DFT results

| crystal | case | functional | remark | thermochemical threshold at 0 K [eV] |
|---|---|---|---|---|
| gas-phase reaction e + H3PO4 → OH⁺ + PO(OH)2 + 2e | parent molecule: phosphoric acid | r2SCAN-D4//ωB97X-D3(BJ) | not checked against measurements | 17.88 |
| dissociative electron attachment to gas-phase TiO(OH) forming OH⁻ and TiO | - | CCSD(T)//ωB97X-D3(BJ) | not checked against measurements; some of this molecule's thresholds have a large triples correction | 2.92 |
| gas-phase dissociative ionization e⁻ + AlMe(NHtBu) → AlMe⁺ + NHtBu + 2 e⁻ | - | B2GP-PLYP-D3(BJ)//ωB97X-D3(BJ) | not checked against measurements | 10.43 |
| gas-phase dissociative ionization e⁻ + MoCp2Br2 → MoCp2Br + Br⁺ + 2 e⁻ | - | PBE0-D3(BJ)//ωB97X-D3(BJ) | not checked against measurements | 14.13 |
| NH2 + Br⁺ + 2e⁻ channel in the electron ionization of gas-phase NH2Br | - | B2GP-PLYP-D3(BJ)//ωB97X-D3(BJ) | not checked against measurements | 13.70 |
| the gas-phase dissociative ionization e⁻ + MeNHNH2 → NHMe + NH2⁺ + 2 e⁻ | parent molecule: methylhydrazine | B2GP-PLYP-D3(BJ)//ωB97X-D3(BJ) | this method's mean absolute error is over its lab check's limit | 13.67 |
| the gas-phase dissociative ionization e⁻ + Zr(NMe2)(OH)2 → Zr(NMe2)(OH) + OH⁺ + 2 e⁻ | - | CCSD(T)//ωB97X-D3(BJ) | not checked against measurements; a ground state's spin is unsure | 18.68 |
| SbF + Cl⁺ + 2e⁻ channel in the electron ionization of gas-phase SbFCl | - | r2SCAN-D4//ωB97X-D3(BJ) | not checked against measurements | 16.42 |
| gas-phase ion-pair formation e⁻ + GaMe(NH2) → Ga(NH2)⁺ + CH3⁻ + e⁻ | - | PBE0-D3(BJ)//ωB97X-D3(BJ) | not checked against measurements | 9.67 |
| formation of the ZrF⁺/OH⁻ ion pair in electron collisions with free ZrF(OH) molecules | - | r2SCAN-D4//ωB97X-D3(BJ) | not checked against measurements; a ground state's spin is unsure | 10.59 |
| dissociative electron capture by gaseous GaHI to give GaI⁻ and atomic hydrogen | - | r2SCAN-D4//ωB97X-D3(BJ) | not checked against measurements | 0.60 |
| the gas-phase dissociative electron attachment e⁻ + Ir(dmae)2 → Ir(dmae) + dmae⁻ | dmae: 2-dimethylaminoethoxo | PBE0-D3(BJ)//ωB97X-D3(BJ) | not checked against measurements | 4.03 |
| gas-phase reaction e + SnH2(SiH3) → SiH3⁺ + SnH2 + 2e | - | ωB97M-V//ωB97X-D3(BJ) | not checked against measurements | 9.72 |
| dissociative electron attachment to gas-phase FeF2 yielding F⁻ and FeF | - | CCSD(T)//ωB97X-D3(BJ) | not checked against measurements; a ground state's spin is unsure | 2.44 |
| MoCl3 + Br⁺ + 2e⁻ channel in the electron ionization of gas-phase MoCl3Br | - | ωB97M-V//ωB97X-D3(BJ) | not checked against measurements | 14.32 |
| dissociative electron attachment to gas-phase PbH3 yielding H⁻ and PbH2 | - | ωB97M-V//ωB97X-D3(BJ) | not checked against measurements | 0.60 |
| the gas-phase dissociative ionization e⁻ + SnMeBr2 → SnBr2⁺ + CH3 + 2 e⁻ | - | B2GP-PLYP-D3(BJ)//ωB97X-D3(BJ) | not checked against measurements | 10.39 |
| CHClBr + Cl⁺ + 2e⁻ channel in the electron ionization of gas-phase CHCl2Br | - | B2GP-PLYP-D3(BJ)//ωB97X-D3(BJ) | this method's mean absolute error is over its lab check's limit | 15.97 |
| the gas-phase dissociative ionization e⁻ + SiI(NMe2)3 → Si(NMe2)3 + I⁺ + 2 e⁻ | - | ωB97M-V//ωB97X-D3(BJ) | not checked against measurements | 13.93 |
| reaction VBr4(g) + e⁻ → VBr3⁺(g) + Br(g) + 2e⁻ | - | ωB97M-V//ωB97X-D3(BJ) | not checked against measurements | 11.31 |
| gas-phase dissociative ionization e⁻ + InEtCl2 → InEtCl + Cl⁺ + 2 e⁻ | - | CCSD(T)//ωB97X-D3(BJ) | not checked against measurements | 16.79 |
| dissociative electron attachment to gas-phase HfCl3(OSiH3) yielding Cl⁻ and HfCl2(OSiH3) | - | CCSD(T)//ωB97X-D3(BJ) | not checked against measurements | 1.74 |
| gas-phase reaction e + C2F5COF → FCO⁺ + C2F5 + 2e | parent molecule: pentafluoropropionyl fluoride | B2GP-PLYP-D3(BJ)//ωB97X-D3(BJ) | this method's mean absolute error is over its lab check's limit | 12.92 |
| dissociative ionization of gaseous Fe(C6H6) to Fe + C6H6⁺ + 2 e⁻ by electron impact | - | ωB97M-V//ωB97X-D3(BJ) | not checked against measurements; unsure, as CCSD(T) disagrees; spin-contaminated | 9.37 |